Simulation summary

| compound | system | method | remark | nuclear quadrupole coupling constant C_Q of ²H [MHz] | EFG asymmetry parameter η |
|---|---|---|---|---|---|
| InGaZnO4 in the amorphous phase | H atom (of a hydroxyl; nearest O at 1.003 and 1.57 Å; its O has Ga at 1.89 Å (which has 4 O), Ga at 1.92 Å (4 O)) at interstitial H (charge -1; as a hydroxyl; nearest metals Ga at 2.3 Å, In at 2.4 Å, Ga at 2.4 Å, Ga at 2.6 Å and In at 3.0 Å) | DFT (r2SCAN) | such values missed their lab check, which had only other elements; a learned potential made the glass; metals trap two of the electrons, and in HSE06 such forms are almost never as stable as charge +1; includes a lasting rearrangement of the glass | 0.178 | 0.10 |